First-principles data

an O vacancy near the interface of amorphous Al2O3 on amorphous SiO2, 2.1 Å into the amorphous Al2O3 from interface 1, total charge +2, reaction: H in the O vacancy + H on a nearby anion → the vacancy + H2 by r²SCAN + harmonic transition-state theory (remark: one path at one site in one model; an end point may not be fully relaxed; may include a change elsewhere in the stack; only H's modes are counted; no tunnelling; not checked against measurements) → kinetic isotope effect on the reverse rate constant, kH/kD, at 125 °C 2.1, kinetic isotope effect on the reverse rate constant, kH/kD, at 400 °C 2.0
a Si dangling bond (backed by two O and one Si) near the interface of SiO2 on Si(110), 1.4 Å into the amorphous SiO2 from interface 1, total charge 0, reaction: Si-F + H2O → Si-OH + HF by r²SCAN + harmonic transition-state theory (remark: one path at one site in one model; a route with other bond changes is lower; the products have a lower arrangement; only H's modes are counted, with one too many at the saddle; no tunnelling; not checked against measurements) → kinetic isotope effect on the reverse rate constant, kH/kD, at 125 °C 1.8, kinetic isotope effect on the reverse rate constant, kH/kD, at 400 °C 1.3